Calculated properties

| Formula | Space group | Functional | Shear modulus [GPa] | Modulus of elasticity [GPa] | lab value |
|---|---|---|---|---|---|
| AsCdInMgSe2 | P3m1 | r2SCAN | 20 | 54 | - |
| As2PbPo4 | C2/m | r²SCAN+rVV10 | 18 | 44 | - |
| CdSb2 | I4_122 | r²SCAN+rVV10 | 16 | 42 | - |
| Ba8Fe7GaO28Si4 | P1 | r²SCAN+U | 38 | 99 | - |
| SrTaN2 | R-3m | PBEsol | 140 | 341 | - |
| Ca2V2O7 | P21/c | r²SCAN+U | 28 | 75 | - |
| BiGeInSnTe6 | P-3 | r²SCAN+rVV10 | 14 | 34 | - |
| BePt4S5 | I-4m2 | r2SCAN | 39 | 106 | - |
| AgCl | P63/mmc | r2SCAN | 3 | 10 | AgCl (Fm-3m): shear modulus = 7.1 GPa, Young's modulus = 19.99 GPa (single crystal) |
| Be2MoO4 | Pnma | r2SCAN | 53 | 134 | - |
| CoLi2Si3 | P6_3/mmc | r2SCAN | 83 | 198 | - |
| silver bismuth sulphide | C2/c | r2SCAN | 10 | 28 | - |
| ClLa4Ru2 | R-3m | r²SCAN+rVV10 | 15 | 41 | - |
| OTcTi3 | P4/nmm | PBEsol | 85 | 221 | - |
| Al2Ge2O7 | P-1 | r2SCAN | 138 | 347 | - |
| BeGeHf | P6_3/mmc | r²SCAN+rVV10 | 115 | 274 | - |
| Ge4Nd4PbSnZn12 | Pm | r2SCAN | 43 | 109 | - |
| Cs2CuSTe3V | P-1 | r2SCAN | 6 | 17 | - |
| Bi2Ga4O9 | Pbam | r2SCAN | 57 | 145 | - |
| H2N12Ni3Sc12 | P2_1/m | r2SCAN | 143 | 349 | - |
| Al7MgNi6Si2Tb2 | Cmmm | PBEsol | 80 | 199 | - |
| ScZrB2N | R3m | r2SCAN | 195 | 453 | - |
| Ag3Sc | I4/mmm | r2SCAN | 38 | 101 | - |
| Ba3CaCe3ThAs8 | R-3m | r²SCAN+rVV10 | 34 | 87 | - |